Computed values

A (111) slab of fluorite-type CoSi2 (space group Fm-3m, cubic) (9.2 Å film) was studied in RPBE, where its mean density of states in a window of roughly ±0.2 eV centred on EF equals 0.693 states/eV per atom. Within PBEsol, a (11-20) slab of omega-phase Ti (6.8 Å film) is found to have a mean density of states in a window of roughly ±0.2 eV centred on EF of 1.875 states/eV per atom. Within PBE, a thin film exposing the (11-20) face of CrB2 (about 7 Å thick) is found to have a mean density of states in a window of roughly ±0.2 eV centred on EF of 0.687 states/eV per atom and a largest single-site spin moment (m_max) of 0.000 μ_B. A thin film exposing the (100) face of Al2Cu (about 13 Å thick) was studied in LDA (remark: doubtful), where its mean density of states in a window of roughly ±0.2 eV centred on EF equals 0.366 states/eV per atom. The (100) surface of W2Mo (space group C2/m) (9.5 Å film) was studied in PBE, where its mean density of states in a window of roughly ±0.2 eV centred on EF equals 1.015 states/eV per atom. A (001) slab of fcc Cu (8.9 Å film) was studied in PBE (remark: doubtful), where its mean density of states in a window of roughly ±0.2 eV centred on EF equals 0.327 states/eV per atom. Within LDA (VWN), the (100) surface of TiMo (space group Cmmm) (11.1 Å film) is found to have a mean density of states in a window of roughly ±0.2 eV centred on EF of 1.370 states/eV per atom. A (110) slab of B2 CoFe (space group Pm-3m, cubic) (12.1 Å film) was studied in LDA (VWN), where its mean density of states in a window of roughly ±0.2 eV centred on EF equals 0.748 states/eV per atom, its electron spin polarization in an energy window around EF equals -55.32 % and its largest single-site spin moment (m_max) equals 2.834 μ_B. A (110) slab of MoCoSi (space group F-43m, cubic) (9.7 Å film) was studied in RPBE (remark: doubtful), where its mean density of states in a window of roughly ±0.2 eV centred on EF equals 0.576 states/eV per atom. Within r²SCAN, a (110) slab of Ru2FePb (space group Fm-3m, cubic) (4.4 Å film) is found to have a mean density of states in a window of roughly ±0.2 eV centred on EF of 0.543 states/eV per atom, an electron spin polarization in an energy window around EF of -2.03 % and a largest single-site spin moment (m_max) of 3.210 μ_B. Within r²SCAN, the (10-10) surface of RhCo (space group R-3m) (4.6 Å film) is found to have a mean density of states in a window of roughly ±0.2 eV centred on EF of 0.891 states/eV per atom, an electron spin polarization in an energy window around EF of -60.68 % and a largest single-site spin moment (m_max) of 2.247 μ_B. Within LDA, AuCu2 (space group P-3m1, trigonal) is found to have a mean density of states in a window of roughly ±0.2 eV centred on EF of 0.291 states/eV per atom and an average Fermi velocity of 10.59 10⁵ m/s.